{"formula": "Bi(OtBu)3 adsorbed on α-cristobalite SiO2(101) with 4.9 single silanols per nm²", "case": "coverage 0.61 per nm², intact", "xc": "ωB97M-V//r2SCAN+rVV10", "remark": "the same calculation in r2SCAN+rVV10 missed its lab check", "adsorption energy (negative if bound) [eV]": -1.70}
{"formula": "a-InGaZnO4 (cooling rate 3 K/ps)", "case": "O atom (neighbours Ga at 1.80 Å (which has 4 O), Zn at 1.99 Å (4 O), In at 2.16 Å (6 O)), defect-free, quenched sample 2, 1 eV broadening, energy scale calibrated to ZnO's measured peak", "xc": "r2SCAN with a full core hole", "remark": "such values missed their lab check; a learned potential made the glass", "onset of the O K-edge absorption (where the cross-section reaches 0.25 Mb) [eV]": 532.13, "centroid of the O K-edge absorption (over 528 to 548 eV) [eV]": 538.49, "peak energy of the O K-edge absorption (1st of 3 peaks) [eV]": 534.0, "peak energy of the O K-edge absorption (2nd of 3 peaks) [eV]": 537.7, "peak energy of the O K-edge absorption (3rd of 3 peaks) [eV]": 546.4}